DFT results

thortveitite (scandium disilicate) (#12), Sc-site Hf, 1/6 substitution by PET-OMat-S (machine-learned potential) -> substitution energy 0.96 eV
wurtzite silicon carbide, C-site N, 1/18 substitution by PBE (remark: doubtful: it includes the strain energy of another functional's geometry) -> substitution energy 0.55 eV
Zr3Cu4Si2 (#157), Si-site In, 1/6 substitution by SevenNet-0 (machine-learned potential) -> substitution energy 2.03 eV
C5Si (#156), C-site As (site 5 of 5), +0.75% (0001) biaxial strain ({111} of the parent cubic lattice), 1 out of 45 replaced by LDA (remark: doubtful: it includes the strain energy of another functional's geometry) -> substitution energy 3.44 eV
Mg2Mn3AlSe8 (#166), Mg-site Ga, 1/4 substitution by vdW-DF-cx (remark: doubtful: it includes the strain energy of another functional's geometry) -> substitution energy 1.27 eV
Ag2GaAlO4 (#164), Ga-site Sn, 1/4 substitution by MACE-MPA-0 (machine-learned potential) -> substitution energy 1.18 eV
TaMoSe4 (#187), Se-site Cl (next to 3 Ta), 1/16 substitution by r2SCAN (remark: doubtful: it includes the strain energy of another functional's geometry) -> substitution energy -1.01 eV
SiO2 (P1), Al substituting for Si (site 3 of 4), 1 in 8 by PBE -> substitution energy 2.35 eV
Ti3SnS8, Ti-site Nb in a sheet, 1/9 substitution by r2SCAN (remark: doubtful) -> substitution energy 0.86 eV
β-silicon nitride, Si-site Al, 1/12 substitution by PET-OMat-S (machine-learned potential) -> substitution energy 0.88 eV
SrPt2 (Fd-3m), Ba substituting for Sr, 1 in 8 by PBEsol -> substitution energy 0.24 eV
GeSi3O8 (Cmmm), N substituting for O (site 1 of 3), 1 in 16 by SevenNet-l3i5 (machine-learned potential) -> substitution energy 4.84 eV
NbSi3C4 (#156), C-site N (site 2 of 4), 1/16 substitution by PET-OMAD-S (machine-learned potential) -> substitution energy -2.25 eV
rutile titanium dioxide, O-site Cl, 1/16 substitution by SevenNet-0 (machine-learned potential) -> substitution energy 2.52 eV
marcasite-type osmium diantimonide, Os-site Ta, 1/8 substitution by MACE-MPA-0 (machine-learned potential) -> substitution energy 0.14 eV
NiSi3P4 (#42), Si-site Ga (site 2 of 2), +0.75% biaxial strain in the (110) plane, 1/12 doping by MACE-MPA-0 (machine-learned potential) -> substitution energy -0.56 eV